Simulation summary

| Crystal | System | Method | Remark | Result |
|---|---|---|---|---|
| the reaction BH3* → BH2* + H* on Mo(110) | - | rev-vdW-DF2 | not checked against measurements | reaction energy for separately adsorbed reactants and products -0.20 eV |
| surface reaction hfac(ads) + HCOOH(ads) → Hhfac(ads) + HCOO(ads) on Ru(0001) | Hhfac: hexafluoroacetylacetone (enol), hfac: hexafluoroacetylacetonate | r2SCAN+rVV10//rev-vdW-DF2 | not checked against measurements | reaction energy for separately adsorbed reactants and products -0.68 eV |
| α-cristobalite SiO2(101) with 4.9 Q3 silanols (single Si-OH) per nm² | reaction O-SiH(NMe2)2* + O → O-SiH(NMe2)(NMeCH2)* + OH (hydrogen abstraction by a radical; following O-H* + SiH(NMe2)3 → O-SiH(NMe2)2* + HNMe2; the grafted Si is bonded to one O of the surface), 1.63 nm² cell | RPBE//r2SCAN+rVV10 | not checked against measurements | reaction energy after desorption of the gaseous product, relative to the separated reactants -0.72 eV; reaction energy from separated reactants to separated products, best site found -0.77 eV |